First-principles data

According to DFT-PBEsol, In_2 cluster on monolayer MoS₂ (minimum-energy configuration found, non-reacted with the surface) (remark: the same calculation in r2SCAN+rVV10 missed its lab check) has a per-atom dissociation energy of the supported cluster into isolated adatoms of 0.17 eV, an energy to remove one atom from the cluster as an isolated adatom of 0.35 eV and a per-atom atomisation energy of the adsorbed cluster into gas-phase atoms, leaving the clean slab of 1.47 eV. According to HSE06 on r²SCAN+rVV10 geometries, antipolar orthorhombic (Pbca) ZrO2 with In on 6.25% of the cation sites and compensating vacancies on 1.56% of the O sites (stress-free, one quasi-random Zr30In2O63 cell) (remark: not checked against measurements) has a ΔE_HOMO relative to the polar Pca2_1 phase, aligned at the anions of -0.11 eV and a conduction-band-minimum shift from the polar Pca21 phase's value, anion-aligned of -0.13 eV. According to r²SCAN+rVV10, aniline adsorbed on bare amorphous Al2O3 (1.11 nm² cell) (remark: one patch of a glass that a learned potential made) has an adsorption energy for molecular (undissociated) adsorption, negative if favorable of -1.79 eV. According to ωB97M-V//ωB97X-D3(BJ), the gas-phase dissociative electron attachment e⁻ + Sn(dmamp) → Sn + dmamp⁻ (dmamp: 1-dimethylamino-2-methyl-2-propoxo) (remark: not checked against measurements; an atom's spin-orbit lowering may be too small) has a 0 K thermochemical limit for the reaction of 1.79 eV. According to r²SCAN (VASP), As_Si at a triple Shockley stacking fault (3SSF) of type (5,3) on (0001) in silicon carbide (SiC) (P6₃mc) (4H polytype, Zhdanov notation read towards the Si face, charge state +1) has a Q_Bader(As), site nearest the fault plane of 1.3 e, a d_min(As–C) at the site closest to the fault plane of 1.927 Å, an off-center displacement of As at the site closest to the fault plane of 0.00 Å, a Bader charge on As in the bulk-like region far from the fault of 1.3 e, a smallest arsenic–carbon separation well away from the fault of 1.923 Å and an As off-site displacement (far from the fault plane) of 0.01 Å. At the DD-r²SCAN level, Ta on Hf's site in monoclinic HfO2 (P21/c) (net spin 1 μB at charge 0 and 2 μB at charge -1) (remark: from an extrapolated curve; such barriers missed their lab check, and real ones can be far lower) shows a height of the crossing point above the initial-state minimum in the configuration coordinate diagram, electron capture at q = 0 of 0.01 eV. At the r²SCAN on r²SCAN+rVV10 geometries level, the reaction Ta-O + H2O → Ta-OH + H-O of one molecule with one Ta-O bond in non-crystalline Ta₂O₅ (for one 1.85 Å Ta–O bond chosen for its low-energy transition state, attacked Ta coordinated by 5 O, leaving O by 2 Ta, Ta–O–Ta angle 134°) (remark: not checked against measurements; a learned potential made the glass; other bonds change too; the search is unsure in glasses with a metal) shows an insertion energy of the intact molecule from the gas phase to a site beside the bond in the empty glass of -0.79 eV. According to rev-vdW-DF2, TaF₄* → TaF₃* + F* on the Al-terminated Al₃Ta(110) surface has a d_TS(Ta-F), breaking bond of 2.75 Å, a ν_imag of the transition state (magnitude, slab frozen) of 79 cm^-1, a Q_ads^TS (Bader, net) of -2.10 e and a ΔZPE‡ (forward) of 0.00 eV. At the LC-ωPBE-D3(BJ)/SMD//B3LYP-D4 level, the aqueous cleavage of the Si-N bond of Si(NH2)3-NHSi(OH)3 (a cluster model of silicon nitride) by HF with H3O⁺ (3 further explicit waters, etchant at 1 mol/L, its parts already together, associative path) (remark: this method missed its lab check; in ωB97M-V/SMD it lies below a neighboring minimum, so is no barrier from that side) shows a free energy of the H-transfer transition state TS3 relative to the isolated reactants at 25 °C of -82.8 kJ mol⁻¹, a fourth transition-state free energy with respect to infinitely separated reactants (hydrogen transfer, 25 °C) of -102.2 kJ mol⁻¹ and a Gibbs energy of the seventh transition state relative to the separated reactants (H transfer, 25 °C) of -142.7 kJ/mol. According to LAK on r²SCAN geometries, an O atom (bonded to 1 In, 1 Ga and 1 Zn; 2.51 Å from the defect) at an O vacancy holding one H (charge -1; as H on metal; the missing O was bonded to 2 In, 1 Ga and 1 Zn; nearest metals Zn at 1.6 Å, Ga at 2.2 Å, In at 2.4 Å, Ga at 3.1 Å and In at 3.3 Å) in amorphous InGaZnO₄ (a-InGaZnO₄) (remark: such values missed their lab check; a learned potential made the glass; metals trap two of the electrons, and in HSE06 such forms are almost never as stable as charge +1) has a NQCC C_Q for ¹⁷O of 2.54 MHz. At the a collision-limit estimate on PBE0-D3(BJ) level, the gas-phase reaction Cu(hfac)2(SMe2) → Cu(hfac)2 + Me2S (hfac: hexafluoroacetylacetonato) (remark: not checked against measurements) shows a log₁₀ of the upper-bound high-pressure-limit rate coefficient in s⁻¹ at 200 °C of 11.8 and a log₁₀ of the upper-bound high-pressure-limit rate coefficient in s⁻¹ at 300 °C of 12.9. According to rev-vdW-DF2, the reaction Al(CH3)2Cl* → Al(CH3)2* + Cl* on Al-terminated θ-CuAl2(001) precovered with 2.2 acac per nm² (1.83 nm² cell, acac: acetylacetonate) (remark: this method missed its lab check on clean surfaces' barriers; the surface itself rearranges; the layer has a lower arrangement that the search missed; the saddle has no imaginary mode on a rigid slab) has an intrinsic activation energy of the surface step, from the adsorbed reactant of 0.78 eV. At the HSE06 + transition-state theory with a kT/h prefactor level, a Si dangling bond (backed by two Si and one Ge, a centre of the Pb family) near the interface of SiO₂ on strained Si₀.₇₅Ge₀.₂₅(001), lattice-matched in-plane to Si (0.9 Å into the Si0.75Ge0.25 from interface 1, total charge 0, reaction: Si-H + HF → Si-F + H2) (remark: one path at one site in one model; the products have a lower arrangement; not checked against measurements) shows a log10 k_r (s⁻¹, ZPE-corrected, T = 125 °C) of -11.6 and a log10 k_r (s⁻¹, ZPE-corrected, T = 400 °C) of -1.4. At the r²SCAN + dilute-defect thermodynamics level, OsAl (Pm3̄m) (Al-rich by 0.2 at.%) (remark: this method missed its lab check on diffusion in compounds; a lower path may exist; uses lower magnetic states in which it wasn't relaxed) shows an effective activation energy for diffusion via the Os antisite-vacancy pair at 300 °C (formation + migration) of 7.12 eV, a Q_eff for diffusion via divacancies at 300 °C, E_f + E_m of 6.12 eV and an apparent activation energy for interstitial-mediated diffusion at 300 °C, Al interstitial, formation plus migration of 5.72 eV. According to r²SCAN+rVV10, a C atom (bonded to 3 H and Si) of intact adsorbed SiH3Me on bare Cu(111) (coverage 1.14 per nm²) has an interatomic distance between bonded C and H atoms of 1.09 Å, an interatomic distance between bonded C and Si atoms of 1.87 Å and a height above the topmost non-hydrogen atom of the adsorbate-free surface of 3.2 Å. At the optB88-vdW on rev-vdW-DF2 geometries level, an ordered monolayer of the phosphonic acid C2H7O3P (R-PO(OH)2 → RPO3H* + H*, R = ethyl, H* on a surface anion) on clean (101) facet of anatase-phase TiO₂ (2-molecule cell, 3.45 molecules/nm²) (remark: this kind of calculation missed its lab check; such changes were mostly too negative) shows a ΔΦ (vacuum level shift, no band bending) of -1.52 eV. At the r²SCAN+rVV10 level, BuPO3H2 adsorbed on amorphous SiO2 with 4.1 OH per nm² (coverage 0.69 per nm², intact) (remark: one small patch, and a learned potential made the glass; the surface is metastable, as it has a lower form) shows a shortest hydrogen bond donated by surface O-H groups, H···O distance of 1.74 Å, a maximum change in P–O bond length upon adsorption of 0.032 Å and a maximum change in O–H bond length upon adsorption of 0.020 Å. According to PBE0-D3(BJ)/SMD//B3LYP-D4, the aqueous cleavage of the Si-O bond of Si(OH)2(O⁻)-OSiH3 (a cluster model of SiO2 in an alkali) by water (+3 explicit H2O, pure H2O, associative) (remark: this method missed its lab check; the change with temperature is unreliable) has a decadic logarithm of the Eyring–Polanyi rate per bond in s⁻¹ at 80 °C in neat water of 3.8 and a decadic logarithm of the Eyring–Polanyi rate per bond in s⁻¹ at 160 °C in neat water of 5.3. At the HSE06 on r²SCAN geometries level, an O atom (bonded to 3 Ga; 3.39 Å from the defect) (the higher in coupling of 2 such) at an O vacancy (charge +2; the missing O was bonded to 2 Ga and 1 Zn; nearest metals Ga at 2.0 Å, Zn at 2.4 Å, Ga at 2.9 Å, Ga at 3.0 Å and Ga at 3.1 Å) in amorphous Ga-Zn oxide (Ga:Zn = 5:1) (remark: such values missed their lab check; a learned potential made the glass; includes a lasting rearrangement of the glass) shows a NQCC C_Q for ¹⁷O of 6.15 MHz. According to LC-ωPBE-D3(BJ)/SMD//B3LYP-D4, the aqueous reaction H2O + In(OH)2(NHInF(OH)(H2O))(H2O) → In(OH)2(NH2)(H2O) + InF(OH)2(H2O) (undissociated molecules at 1 mol/L in pure water, no explicit solvent) (remark: checked against only a few measurements) has a ΔG_rxn at 25 °C of 9.4 kJ mol⁻¹. At the r²SCAN+rVV10//rev-vdW-DF2 level, cyclic CH₂CH₂CH₂CH₂CH₂ adsorbed on Si-terminated CoSi₂(111) (remark: the same calculation in rev-vdW-DF2 missed its lab check on binding energies) shows an adsorption free energy in the harmonic approximation at 200 °C and 10 Pa of 0.74 eV, an adsorption free energy in the harmonic approximation at 300 °C and 10 Pa of 0.97 eV and an adsorption free energy in the harmonic approximation at 400 °C and 10 Pa of 1.19 eV. According to r²SCAN+rVV10//rev-vdW-DF2, CHCHCHCHCHC_ads on cobalt (0001) (remark: the same calculation in rev-vdW-DF2 missed its lab check; its magnetic state may differ from rev-vdW-DF2's) has a formation energy w.r.t. CH₄(g) + H₂(g) of 7.08 eV. According to LAK on r²SCAN geometries, an O atom (neighbours Ga at 1.95 Å (which has 5 O), In at 2.10 Å (6 O), In at 2.11 Å (6 O); 3.62 Å from the defect) at an O vacancy (charge 0; the missing O was bonded to 2 In and 1 Ga; nearest metals Ga at 1.6 Å, In at 1.9 Å, In at 2.4 Å, Ga at 3.0 Å and Ga at 3.4 Å) in amorphous In-Ga oxide (In:Ga = 1:2) (remark: such values missed their lab check; a learned potential made the glass) has a NQCC C_Q for ¹⁷O of 4.78 MHz and a quadrupole asymmetry parameter η of 0.38. At the PW6B95-D3(BJ)//ωB97X-D3(BJ) level, the gas-phase silylation Ti(N(CH3)2)3Cp + Si2H6 → Ti(N(CH3)2)2(SiH3)Cp + SiH3N(CH3)2 (remark: not checked against measurements) shows a heat of reaction ΔH at 298 K of 5.7 kJ mol⁻¹. At the r²SCAN with semicore states level, an O atom (bonded to 3 In and 1 Zn at 1.94 to 2.29 Å) in a-InZnO (In:Zn = 2:1) (defect-free quenched configuration #1) (remark: such values missed their lab check; a learned potential made the glass) shows a NQCC C_Q for ¹⁷O of -2.31 MHz. According to ωB97M-V//ωB97X-D3(BJ), the ligand redistribution MoO₂Cl₂(g) + SiH₂I₂(g) → MoO₂ClI(g) + SiH₂ClI(g) (remark: not checked against measurements) has a heat of reaction ΔH at 298 K of -13.3 kJ mol⁻¹, a Gibbs free energy of reaction at 100 °C and 1 bar of -17.7 kJ mol⁻¹, a Gibbs free energy of reaction at 200 °C and 1 bar of -18.9 kJ mol⁻¹, a Gibbs free energy of reaction at 300 °C and 1 bar of -20.1 kJ mol⁻¹ and a Gibbs free energy of reaction at 400 °C and 1 bar of -21.3 kJ mol⁻¹. According to LAK on r²SCAN geometries, a Ga atom (bonded to 4 O; 3.20 Å from the defect) at an O vacancy (charge 0; the missing O was bonded to 3 Ga; nearest metals Ga at 1.6 Å, Ga at 1.7 Å, Ga at 2.4 Å, Ga at 2.8 Å and Ga at 3.2 Å) in amorphous multicomponent oxide with In, Ga and Zn cations in a mole ratio of 1:4:1 (remark: such values missed their lab check; a learned potential made the glass; the sign means little, as η is near 1) has a gallium-71 quadrupolar coupling C_Q of 19.8 MHz. At the transition-state theory on rev-vdW-DF2//r²SCAN+rVV10 level, the reaction O-H* + Ru(EtCp)(dmpd) → O-Ru(dmpd)* + EtCpH (Ru(EtCp)(dmpd) = (2,4-dimethylpentadienyl)(ethylcyclopentadienyl)ruthenium) on Cu₂O(100) with a bridging OH density of 5.6 nm⁻², as a model of the native oxide on Cu (1.43 nm² supercell, gas pressure 10 Pa) (remark: this method missed its lab check on sticking probabilities; a higher saddle may lie on the way; an upper limit; crowded by its periodic images; with estimated vibrations) shows a log10 of net reaction events per site per second at 150 °C, disregarding competing reactions of -13.8, a log10 of net reaction events per site per second at 250 °C, disregarding competing reactions of -11.4, a log10 of net reaction events per site per second at 350 °C, disregarding competing reactions of -9.8 and a log10 of net reaction events per site per second at 450 °C, disregarding competing reactions of -8.7. According to HISS, SiO₂/Si(110) interface with a nearby oxygen vacancy (d = 3.5 Å from interface 1 into a-SiO₂, local coordination 2 × Si) (remark: one site in one model; one charge is only metastable; not converged with the cell's size; the same calculation in HSE06 missed its lab check) has a Fermi energy relative to the Si VBM at which charge states +2 and +1 are equally stable of -0.47 eV and a Fermi energy relative to the Si VBM at which charge states +2 and 0 are equally stable of -1.02 eV. At the rev-vdW-DF2 level, a single Rh adatom on monolayer MoSe₂ (adsorbed without reacting with the surface) (remark: the same calculation in r2SCAN+rVV10 missed its lab check) shows an adatom binding energy E_b, free-atom reference (positive = bound) of 3.00 eV. At the LAK on r²SCAN geometries level, an O atom (bonded to 1 In and 3 Zn; 3.48 Å from the defect) at interstitial H (charge -1; as a hydroxyl; nearest metals Zn at 2.5 Å, Zn at 2.5 Å, In at 2.5 Å, Zn at 2.6 Å and Zn at 2.8 Å) in a-InZnO (In:Zn = 1:2) (remark: such values missed their lab check; a learned potential made the glass; metals trap two of the electrons, and in HSE06 such forms are almost never as stable as charge +1) shows a NQCC C_Q for ¹⁷O of 2.15 MHz. According to r²SCAN+rVV10//rev-vdW-DF2, cyclo[CCCCHCH] adsorbed on Sc/Si-terminated ScSi(010) (axes c < a < b) (remark: the same calculation in rev-vdW-DF2 missed its lab check) has a formation energy w.r.t. CH₄(g) + H₂(g) of 6.70 eV.